| Compound | Case | Theory | Remark | Result |
|---|---|---|---|---|
| a-InGaZnO (In:Ga:Zn = 1:3:2) | In atom (bonded to 5 O; 3.28 Å from the defect) at interstitial H (charge +1; as a hydroxyl; nearest metals Ga at 2.5 Å, Ga at 2.6 Å, In at 2.9 Å, In at 3.3 Å and Zn at 3.5 Å) | DFT-r2SCAN | not checked against measurements; a learned potential made the glass; without the cell's charged background, about 0.2 eV higher per unit of positive charge; with the core hole its sign may differ | initial-state In 1s binding-energy shift (relative to its element's mean in the defect-free film) 0.01 eV; initial-state In 1s binding-energy shift (relative to the same atom without the defect) -0.07 eV |
| the aqueous equilibrium [Zn(H2O)6]²⁺ + C4H4O5²⁻ ⇌ [Zn(C4H4O5)(H2O)5] + H2O | ligand, in any protonation state: L-malate | r2SCAN-D4/SMD//B3LYP-D4 with 12 explicit outer waters | the same calculation in ωB97M-V/SMD missed its lab check; the method's mean absolute error on like measurements is 1.9 log units | log10 of the binding constant at 25 °C 7.8 |